Simulation summary

DFT (PBEsol) gives ScPtGa (P-6m2) a DOS near E$_F$ (about ±0.2 eV) of 0.579 states/eV per atom, an average band velocity magnitude at E$_F$ of 4.577 10⁵ m/s, a shear modulus (VRH average) of 50.10 GPa, a modulus of elasticity (Hill average) of 133.0 GPa, a C11 of 266.3 GPa and a C12 of 149.6 GPa.
DFT (PBEsol) gives Y4SiSeS2 (P2/m) a DOS near E$_F$ (about ±0.2 eV) of 0.330 states/eV per atom, a shear modulus (VRH average) of 54.30 GPa, a modulus of elasticity (Hill average) of 134.8 GPa, a Hill-averaged Poisson ratio of 0.241, a longitudinal acoustic velocity (polycrystalline average) of 5.662 km/s and an isotropic aggregate V$_S$ of 3.308 km/s.